| formula | functional | remark | result |
|---|---|---|---|
| CH2OH* → HCHO* + H* step on the Ni-terminated δ-Ni2Si(100) slab (axes b < a < c) | harmonic transition-state theory on r²SCAN+rVV10//rev-vdW-DF2 | the same calculation in rev-vdW-DF2 missed its lab check on barriers | log10 of the forward rate constant in s⁻¹ (200 °C) 6.2; log10 of the forward rate constant in s⁻¹ (300 °C) 7.5; log10 of the forward rate constant in s⁻¹ (400 °C) 8.3; log10 of the backward rate constant in s⁻¹ (300 °C, per site at unit coverages) 5.3 |
| the reaction SiCl3N(CH3)2* → SiCl2N(CH3)2* + Cl* on Si-terminated tetragonal WSi2(112) | harmonic transition-state theory on r²SCAN+rVV10//rev-vdW-DF2 | the same calculation in rev-vdW-DF2 missed its lab check on barriers | log10 of the forward rate constant in s⁻¹ (200 °C) 5.1; log10 of the forward rate constant in s⁻¹ (300 °C) 6.4; log10 of the forward rate constant in s⁻¹ (400 °C) 7.3; log10 of the backward rate constant in s⁻¹ (300 °C, per site at unit coverages) -7.4; log10 of the reaction probability per collision from the gas (300 °C) -3.3 |
| CF3C(O)2CHC(CF3)O(a) → CHC(CF3)O(a) + CF3C(O)O(a) on the copper (111) surface | harmonic transition-state theory on RPBE//rev-vdW-DF2 | - | log10 of the forward rate constant in s⁻¹ (200 °C) 7.0; log10 of the forward rate constant in s⁻¹ (300 °C) 8.1; log10 of the forward rate constant in s⁻¹ (400 °C) 8.9; log10 of the backward rate constant in s⁻¹ (300 °C, per site at unit coverages) -3.4 |
| reaction Ti(N(CH3)2)(NH)* → Ti(HN(CH3)2)N* on N/Ti-terminated TiN(100) | harmonic transition-state theory on rev-vdW-DF2 | this method missed its lab check on barriers | log10 of the forward rate constant in s⁻¹ (200 °C) -7.6; log10 of the forward rate constant in s⁻¹ (300 °C) -3.9; log10 of the forward rate constant in s⁻¹ (400 °C) -1.3; log10 of the backward rate constant in s⁻¹ (300 °C) 6.8 |
| CH2CH2I(a) → CH2ICH(a) + H(a) on the Mo(110) facet | harmonic transition-state theory on RPBE//rev-vdW-DF2 | a reactant or product has no intact minimum | log10 of the forward rate constant in s⁻¹ (200 °C) 8.5; log10 of the forward rate constant in s⁻¹ (300 °C) 9.4; log10 of the forward rate constant in s⁻¹ (400 °C) 9.9 |
| the reaction IrF* → Ir* + F* on Ir(111) | harmonic transition-state theory on RPBE//rev-vdW-DF2 | - | log10 of the forward rate constant in s⁻¹ (200 °C) -3.3; log10 of the forward rate constant in s⁻¹ (300 °C) -0.6; log10 of the forward rate constant in s⁻¹ (400 °C) 1.4; log10 of the backward rate constant in s⁻¹ (300 °C, per site at unit coverages) 12.8 |
| surface reaction cyclo[CH2CH2CH2CH2CH2CH2CHCH](ads) → cyclo[CH2CH2CH2CHCH2CH2CHCH](ads) + H(ads) on PtSi(011) (Si termination, b < a < c setting) | harmonic transition-state theory on optB88-vdW//rev-vdW-DF2 | the same calculation in rev-vdW-DF2 missed its lab check on barriers | log10 of the forward rate constant in s⁻¹ (200 °C) -10.3; log10 of the forward rate constant in s⁻¹ (300 °C) -6.3; log10 of the forward rate constant in s⁻¹ (400 °C) -3.4; log10 of the backward rate constant in s⁻¹ (300 °C, per site at unit coverages) -8.0; log10 of the reaction probability per collision from the gas (300 °C) -8.7 |
| breakdown of adsorbed Al(N(CH3)2)2Cl into surface-bound Al(N(CH3)2)Cl and N(CH3)2 fragments on the aluminum-terminated (110) face of Al3Ti | harmonic transition-state theory on r²SCAN+rVV10//rev-vdW-DF2 | the same calculation in rev-vdW-DF2 missed its lab check on barriers | log10 of the forward rate constant in s⁻¹ (200 °C) 3.9; log10 of the forward rate constant in s⁻¹ (300 °C) 5.5; log10 of the forward rate constant in s⁻¹ (400 °C) 6.7; log10 of the backward rate constant in s⁻¹ (300 °C, per site at unit coverages) 4.9; log10 of the reaction probability per collision from the gas (300 °C) 0.0 |
| reaction step from Zn(C2H5)2Cl* and RuCl3* to Ru(C2H5)Cl3* and Zn(C2H5)Cl* on the Ru(0001) facet | harmonic transition-state theory on optB88-vdW//rev-vdW-DF2 | the same calculation in rev-vdW-DF2 missed its lab check on barriers; only an estimate, as no saddle converged; a reactant or product has no intact minimum | log10 of the forward rate constant in s⁻¹ (200 °C, per site at unit coverages) 11.7; log10 of the forward rate constant in s⁻¹ (300 °C, per site at unit coverages) 11.9; log10 of the forward rate constant in s⁻¹ (400 °C, per site at unit coverages) 12.0 |
| reaction C2* → 2 C* on Si-terminated hexagonal MoSi2(10-11) | harmonic transition-state theory on RPBE//rev-vdW-DF2 | the surface itself rearranges; a lower path, on which other bonds change too, may exist | log10 of the forward rate constant in s⁻¹ (200 °C) -7.9; log10 of the forward rate constant in s⁻¹ (300 °C) -4.2; log10 of the forward rate constant in s⁻¹ (400 °C) -1.5; log10 of the backward rate constant in s⁻¹ (300 °C, per site at unit coverages) -9.7 |
| reaction TiI4* + Si* → TiI3* + SiI* on Si-terminated C49-TiSi2(021) (axes a < c < b) | harmonic transition-state theory on rev-vdW-DF2 | this method missed its lab check on barriers; the surface itself rearranges | log10 of the forward rate constant in s⁻¹ (200 °C, per site at unit coverages) 8.0; log10 of the forward rate constant in s⁻¹ (300 °C, per site at unit coverages) 8.7; log10 of the forward rate constant in s⁻¹ (400 °C, per site at unit coverages) 9.3; log10 of the backward rate constant in s⁻¹ (300 °C, per site at unit coverages) 5.2 |
| CHNH* dissociation to CNH* + H* on Si-terminated RhSi(011), a MnP-type structure indexed with b < a < c | harmonic transition-state theory on rev-vdW-DF2 | this method missed its lab check on barriers | log10 of the forward rate constant in s⁻¹ (200 °C) 1.7; log10 of the forward rate constant in s⁻¹ (300 °C) 3.7; log10 of the forward rate constant in s⁻¹ (400 °C) 5.1; log10 of the backward rate constant in s⁻¹ (300 °C, per site at unit coverages) 8.4 |